## wurtz-stannite Cu<sub>2</sub>MgSiS<sub>4</sub>, S 2p3/2 XPS peak
HSE06 results
VBM-referenced binding energy (BE): 161.34 eV

## stannite Cu2CdSnS4 (I-42m), Sn 3d5/2 core level
HSE06 results
VBM-referenced binding energy (BE): 483.28 eV

## calcite CaCO3 (R-3c), C 1s core level, reference: graphite, in space group 194
r2SCAN results
VBM-referenced binding energy (BE): 287.81 eV
chemical shift of the core level: 3.41 eV
ΔBE (initial-state contribution): 1.34 eV
core-level shift due to final-state effects: 2.06 eV

## C16H12CoN2O6 (P21/c), O 1s core level
HSE06 results
VBM-referenced binding energy (BE): 529.48 eV

## 1T-PtS<sub>2</sub>, S 2p XPS peak, reference: 2H-TaS2, in space group 194
r2SCAN results
VBM-referenced binding energy (BE): 161.68 eV
chemical shift of the core level: 0.87 eV
ΔBE (initial-state contribution): 1.00 eV
core-level shift due to final-state effects: -0.13 eV

## zavaritskite (BiOF) (#129), Bi 4f7/2 XPS peak
HSE06 results
VBM-referenced binding energy (BE): 155.29 eV

## antifluorite Mg<sub>2</sub>Ge, Ge 3d XPS peak, reference: germanium, in space group 227
r2SCAN results
VBM-referenced binding energy (BE): 28.35 eV
chemical shift of the core level: -1.01 eV
ΔBE (initial-state contribution): -1.19 eV
core-level shift due to final-state effects: 0.19 eV

## α-Sr2VO4 (I4/mmm), O 1s core level
r2SCAN+U results
VBM-referenced binding energy (BE): 529.26 eV

## tetragonal GdVO<sub>4</sub> (#88), V 2p3/2 XPS peak
HSE06 results
VBM-referenced binding energy (BE): 514.16 eV

## hexagonal AgAlO<sub>2</sub> (#194), Al 2p XPS peak, reference: aluminium, in space group 225
r2SCAN results
VBM-referenced binding energy (BE): 72.56 eV
chemical shift of the core level: -0.14 eV
ΔBE (initial-state contribution): -2.12 eV
core-level shift due to final-state effects: 1.97 eV

## luzonite Ga<sub>3</sub>AlAs<sub>4</sub> (#215), Ga 2p3/2 XPS peak
HSE06 results
VBM-referenced binding energy (BE): 1113.64 eV

## monoclinic Sn<sub>4</sub>(C<sub>2</sub>O<sub>4</sub>)(PO<sub>4</sub>)<sub>2</sub> (#14), C 1s XPS peak, reference: graphite, in space group 194
r2SCAN results
VBM-referenced binding energy (BE): 287.20 eV
chemical shift of the core level: 2.80 eV
ΔBE (initial-state contribution): 1.87 eV
core-level shift due to final-state effects: 0.93 eV

## monoclinic Sr<sub>2</sub>Ge<sub>3</sub>O<sub>8</sub> (#12), Ge 3d5/2 XPS peak
HSE06 results
VBM-referenced binding energy (BE): 28.21 eV

## monoclinic CaV<sub>3</sub>O<sub>8</sub> (#12), O 1s XPS peak
HSE06 results
VBM-referenced binding energy (BE): 527.09 eV

## hexagonal BaAgAs (#194), Ag 3d5/2 XPS peak
HSE06 results
VBM-referenced binding energy (BE): 366.88 eV

## YScO3 (Ibca), O 1s core level
HSE06 results
VBM-referenced binding energy (BE): 526.12 eV

## Ba4In6O13 (Iba2), Ba 3d5/2 core level
HSE06 results
VBM-referenced binding energy (BE): 774.05 eV

## ilmenite MgTiO<sub>3</sub>, Mg 2p XPS peak, reference: magnesium, in space group 194
r2SCAN results
VBM-referenced binding energy (BE): 47.38 eV
chemical shift of the core level: -2.12 eV
ΔBE (initial-state contribution): -4.15 eV
core-level shift due to final-state effects: 2.03 eV

## monoclinic Al<sub>2</sub>Ge<sub>2</sub>O<sub>7</sub> (#15), Ge 3d XPS peak, reference: germanium, in space group 227
r2SCAN results
VBM-referenced binding energy (BE): 28.84 eV
chemical shift of the core level: -0.52 eV
ΔBE (initial-state contribution): -1.97 eV
core-level shift due to final-state effects: 1.45 eV

## Al3BN4 (Cm), N 1s core level, reference: TiN, in space group 225
r2SCAN results
VBM-referenced binding energy (BE): 395.23 eV
chemical shift of the core level: -1.94 eV
ΔBE (initial-state contribution): -3.56 eV
core-level shift due to final-state effects: 1.62 eV

## tetragonal TlBO<sub>2</sub> (#76), B 1s XPS peak
HSE06 results
VBM-referenced binding energy (BE): 188.90 eV

## cubic Ca<sub>2</sub>Ta<sub>2</sub>O<sub>7</sub> (#227), O 1s XPS peak
HSE06 results
VBM-referenced binding energy (BE): 527.64 eV

## orthorhombic Ca<sub>3</sub>TaN<sub>3</sub> (#63), N 1s XPS peak
HSE06 results
VBM-referenced binding energy (BE): 394.97 eV

## triclinic Ca<sub>5</sub>Ge<sub>3</sub>O<sub>11</sub> (#2), Ca 2p XPS peak, reference: calcium, in space group 225
r2SCAN results
VBM-referenced binding energy (BE): 344.18 eV
chemical shift of the core level: -2.02 eV
ΔBE (initial-state contribution): -4.88 eV
core-level shift due to final-state effects: 2.85 eV

## monoclinic Mg<sub>3</sub>ZnO<sub>4</sub> (#8), Zn 2p XPS peak, reference: zinc, in space group 194
r2SCAN results
VBM-referenced binding energy (BE): 1019.51 eV
chemical shift of the core level: -2.29 eV
ΔBE (initial-state contribution): -4.62 eV
core-level shift due to final-state effects: 2.34 eV

## cubic Al<sub>4</sub>Sb<sub>3</sub>As (#215), As 3d5/2 XPS peak
HSE06 results
VBM-referenced binding energy (BE): 40.06 eV

## Ni2GeO4 (Fd-3m), Ge 3d5/2 core level
r2SCAN+U results
VBM-referenced binding energy (BE): 30.66 eV

## orthorhombic Ba<sub>2</sub>PdF<sub>6</sub> (#64), F 1s XPS peak
HSE06 results
VBM-referenced binding energy (BE): 681.15 eV

## chalcopyrite AgInSe2 (I-42d), Se 3d core level, reference: 2H-NbSe2, in space group 194
r2SCAN results
VBM-referenced binding energy (BE): 53.72 eV
chemical shift of the core level: 0.62 eV
ΔBE (initial-state contribution): 0.12 eV
core-level shift due to final-state effects: 0.50 eV

## perovskite YGaO<sub>3</sub> (#62), Ga 2p3/2 XPS peak
HSE06 results
VBM-referenced binding energy (BE): 1111.50 eV

## tetragonal Pb<sub>3</sub>SnTe<sub>4</sub> (#123), Sn 3d XPS peak, reference: white tin, in space group 141
r2SCAN results
VBM-referenced binding energy (BE): 485.70 eV
chemical shift of the core level: 0.80 eV
ΔBE (initial-state contribution): 0.30 eV
core-level shift due to final-state effects: 0.49 eV

## orthorhombic La<sub>3</sub>NbO<sub>7</sub> (#63), O 1s XPS peak
HSE06 results
VBM-referenced binding energy (BE): 526.18 eV